K2UCl4F2 (P-1) | r²SCAN+U | μ_0M: 0.10 T
MnRh3Zn3 (R-3m) | r2SCAN | R at λ = 450 nm: 55 % | R at λ = 550 nm: 55 % | R at λ = 633 nm: 58 % | R at λ = 650 nm: 57 %
Si2Te (Cmcm) | r²SCAN+rVV10 | onset of interband transitions: 1.02 eV | total solar absorptance of an opaque surface: 68 % | fraction of daylight transmitted by a 10-nm-thick film: 54 % | energy width ΔE of the hyperbolic window: 0.15 eV | absorptive part ε_2 of the interband dielectric function averaged from 800 to 2500 nm: 1.0
LaIr2B2 (Fddd) | r2SCAN | mean net atomic charge of La from Bader analysis: 1.65 e | mean net atomic charge of Ir from Bader analysis: -0.85 e | mean net atomic charge of B from Bader analysis: 0.03 e
C3H4Cl2CuN2S (P21/c) | r²SCAN+rVV10 | electron density-of-states effective mass: 14 m_0 | N_C (300 K): 1.3e+21 cm^-3 | energy separation to the next conduction band of the same spin: 0.00 eV | effective hole mass: 17 m_0 | m_dh*: 13 m_0 | effective density of states in the valence band at 300 K: 1.2e+21 cm^-3
Li5(PO4)F2 (Amm2) | HSE06 | theoretical energy band gap: 8.29 eV
Ti8Nb2Rh (C2/m) | r2SCAN | 3d orbital population per Ti atom (occupied states): 2.9 | mean energy of the filled titanium 3d states measured from the Fermi level: -1.35 eV | 4d orbital population per Nb atom (occupied states): 4.5 | mean energy of the filled niobium 4d states measured from the Fermi level: -1.66 eV | 4d orbital population per Rh atom (occupied states): 8.3 | mean energy of the filled rhodium 4d states measured from the Fermi level: -3.45 eV
MnPt3 (I4/mmm) | r2SCAN | imaginary dielectric function ε_2 (interband only) at 3 eV: 14 | imaginary dielectric function ε_2 (interband only) at 5 eV: 5.1